| formula | symmetry | functional | result |
|---|---|---|---|
| Sc₃CoAl₃Si₂ | No. 189 | r²SCAN | CIE 1976 lightness 76; CIELAB a* 2; color parameter b* -3; C*ab 3 |
| Sr3AgPtO6 | R-3c | r²SCAN | normalized volume derivative of the magnetic moment, (V/M)(dM/dV) 0.60; inverse volume compressibility 110 GPa |
| La₂MnTiO₆ | No. 14 | r2SCAN+U | mean Bader charge on lanthanum atoms 2.15 e; mean Bader charge on manganese atoms 1.53 e; mean Bader charge on titanium atoms 2.35 e; mean Bader charge on oxygen atoms -1.36 e |
| BaNi₂V₂O₈ | No. 148 | r2SCAN+U shifted to the HSE06 gap | n∞ 2.09; clamped-ion dielectric permittivity ε(∞) 4.37; refractive index at a wavelength of 589 nm 2.15; long-wavelength birefringence 0.019; birefringence value (Δn) at λ = 589 nm 0.014; Vd 23 |
| Y₃Pd₄Ga₄ | No. 71 | r²SCAN | elastic stiffness constant C44 11.3 GPa; elastic stiffness constant C55 4.1 GPa; elastic stiffness constant C66 65.6 GPa |
| BaPd₄In₆ | No. 121 | r²SCAN | V/N 23.0 A^3/atom |
| ZrTaNb | No. 107 | r²SCAN | N(EF) 1.25 per eV per atom |
| Ra₂CoB₆O₁₂ | No. 148 | r2SCAN+U | magnetization 0.14 T |